Computed values

When Al3BO6 (P21) is calculated with r2SCAN, the density ρ is 3.78 g/cc, the E_compound − E_competing phases is 34 meV/atom and the cohesion energy is 6.51 eV per atom. When cubic lutetium hydride oxide (LuHO) (F4̄3m, cubic) is calculated with r2SCAN, the density ρ is 9.28 g/cc and the E_compound − E_competing phases is -21 meV/atom. When trigonal TlSbP₂Se₆ (P3̄1c, trigonal) is calculated with r²SCAN+rVV10, the density ρ is 5.11 g/cc, the E_compound − E_competing phases is 48 meV/atom and the cohesion energy is 3.06 eV per atom. We ran r2SCAN on KSb(AsO4)2 (P-3) and found that its density ρ is 3.93 g/cc, its E_compound − E_competing phases is -10 meV/atom and its cohesion energy is 4.17 eV per atom. We ran r2SCAN on tetragonal Ca₅V₄O₉ (I4/mmm, tetragonal) and found that its density ρ is 4.24 g/cc, its E_compound − E_competing phases is 81 meV/atom and its cohesion energy is 5.75 eV per atom. When tetragonal copper(I) tetrathiophosphate (Cu₃PS₄) (I4̄2m, tetragonal) is calculated with r2SCAN, the density ρ is 4.23 g/cc, the E_compound − E_competing phases is 6 meV/atom and the cohesion energy is 3.73 eV per atom. We ran r²SCAN+rVV10 on tetragonal FeV₂Se₄ (I4₁md, tetragonal) and found that its density ρ is 5.41 g/cc, its E_compound − E_competing phases is 52 meV/atom and its cohesion energy is 4.43 eV per atom. When monoclinic LaCuZnP₂ (P2₁/m, monoclinic) is calculated with PBE, the density ρ is 5.63 g/cc, the E_compound − E_competing phases is -36 meV/atom, the cohesion energy is 3.97 eV per atom and the electronic density of states at the Fermi level N(E_F) is 0.01 per eV per atom. We ran r2SCAN on trigonal Ga₃Al₂As₃Te₃ (P31m, trigonal) and found that its density ρ is 4.91 g/cc, its E_compound − E_competing phases is 65 meV/atom and its cohesion energy is 3.27 eV per atom. We ran r2SCAN on tetragonal Ta₆Ni₄C₅ (P4/mmm, tetragonal) (spin-unpolarized) and found that its density ρ is 13.27 g/cc, its cohesion energy is 7.45 eV per atom and its electronic density of states at the Fermi level N(E_F) is 0.43 per eV per atom. When trigonal calcium magnesium nitride (CaMg₂N₂) (P3̄m1, trigonal) is calculated with r²SCAN+rVV10, the density ρ is 2.99 g/cc, the E_compound − E_competing phases is -56 meV/atom and the cohesion energy is 4.12 eV per atom. When LiFeSe2 (Pc) is calculated with r2SCAN, the density ρ is 4.10 g/cc and the cohesion energy is 3.48 eV per atom. Experimentally, TaC (Fm-3m) has a density of 14.5 g/cm³ (fcc) and a cohesive energy of 1635 kJ/mol, or 8.473 eV per atom (B1). We ran r2SCAN on B1 tantalum(IV) carbide and found that its density ρ is 14.43 g/cc, its E_compound − E_competing phases is -30 meV/atom, its cohesion energy is 8.47 eV per atom and its electronic density of states at the Fermi level N(E_F) is 0.30 per eV per atom. We ran r2SCAN on 2H-YCuO₂ (P6₃/mmc, hexagonal) and found that its density ρ is 5.00 g/cc, its E_compound − E_competing phases is 17 meV/atom and its cohesion energy is 6.02 eV per atom. We ran r²SCAN+rVV10 on orthorhombic Sn₂(BF₄)F₃ (Ima2, orthorhombic) and found that its density ρ is 4.15 g/cc and its cohesion energy is 4.67 eV per atom. In experiments on CaO2 (I4/mmm), the density is 3.23 g/cm³. We ran r²SCAN+rVV10 on CaO2 (C2/c) and found that its density ρ is 3.28 g/cc, its E_compound − E_competing phases is -17 meV/atom and its cohesion energy is 4.86 eV per atom. When cubic ScTiAl₄ (F4̄3m, cubic) is calculated with r2SCAN, the density ρ is 3.28 g/cc, the E_compound − E_competing phases is 52 meV/atom, the cohesion energy is 4.30 eV per atom and the electronic density of states at the Fermi level N(E_F) is 0.42 per eV per atom. When CeU2O6 (P-3m1) is calculated with r²SCAN+U, the density ρ is 9.64 g/cc, the E_compound − E_competing phases is 9 meV/atom and the electronic density of states at the Fermi level N(E_F) is 0.63 per eV per atom. We ran PBE on PrDyRh2 (Fm-3m) and found that its density ρ is 9.83 g/cc, its E_compound − E_competing phases is 56 meV/atom and its electronic density of states at the Fermi level N(E_F) is 0.63 per eV per atom. We ran r2SCAN on ScZr2Si6 (Cmcm) and found that its density ρ is 4.35 g/cc, its E_compound − E_competing phases is 11 meV/atom, its cohesion energy is 5.44 eV per atom and its electronic density of states at the Fermi level N(E_F) is 0.24 per eV per atom. When NpNiB4 (Cmmm) is calculated with r2SCAN, the density ρ is 9.69 g/cc, the E_compound − E_competing phases is 57 meV/atom, the cohesion energy is 6.13 eV per atom and the electronic density of states at the Fermi level N(E_F) is 0.38 per eV per atom. When trigonal Sr₂VH₆ (P3̄m1, trigonal) is calculated with PBE, the density ρ is 3.62 g/cc and the cohesion energy is 2.85 eV per atom. When monoclinic NaSrRuTcO₆ (P2₁, monoclinic) is calculated with r2SCAN, the density ρ is 5.80 g/cc, the E_compound − E_competing phases is 9 meV/atom and the cohesion energy is 5.17 eV per atom. When hexagonal Ba₃Ta₆Si₄O₂₆ (P6̄2m, hexagonal) is calculated with r2SCAN, the density ρ is 6.15 g/cc, the E_compound − E_competing phases is -29 meV/atom and the cohesion energy is 6.98 eV per atom.